Calculated properties

At the r2SCAN+U level, BaPuO2 in R-3m shows a magnitude of the O quadrupole coupling constant of 0.165 MHz and a highest NQR transition frequency for O of 0.045 MHz. At the r2SCAN+U level, zircon-type NdCrO4 shows a magnitude of the O quadrupole coupling constant of 3.19 MHz and a highest NQR transition frequency for O of 0.886 MHz. According to r2SCAN+rVV10, C8H24As6BiN2RbS12 in R-3 has a magnitude of the Bi quadrupole coupling constant of 30.3 MHz, a highest NQR transition frequency for Bi of 5.05 MHz, an arsenic electric field gradient (Vzz) of -19.7 ×10²¹ V/m², an electric field gradient asymmetry η at the arsenic nucleus of 0.25, a magnitude of the As quadrupole coupling constant of 148 MHz and a highest NQR transition frequency for As of 74.9 MHz. At the r2SCAN+U level, LaCuFeO4(O2) in P1 shows a magnitude of the Cu quadrupole coupling constant of 61.4 MHz, a highest NQR transition frequency for Cu of 33.2 MHz, an iron electric field gradient (Vzz) of 5.16 ×10²¹ V/m² and an electric field gradient asymmetry η at the iron nucleus of 0.28. At the r2SCAN level, Cu1 Mn1 S1 Se1 in R3m shows a magnitude of the S quadrupole coupling constant of 3.94 MHz and a highest NQR transition frequency for S of 2.01 MHz. At the r2SCAN level, Ca2 In1 Ir2 in C2/c shows a magnitude of the In quadrupole coupling constant of 320 MHz and a highest NQR transition frequency for In of 51.9 MHz. At the r2SCAN level, Li3LaSb2 in P-3m1 shows a magnitude of the Sb quadrupole coupling constant of 17.1 MHz and a highest NQR transition frequency for Sb of 5.12 MHz. According to r2SCAN, Ca1 F5 Ru1 in C2/c has a magnitude of the Ru quadrupole coupling constant of 201 MHz and a highest NQR transition frequency for Ru of 56.7 MHz.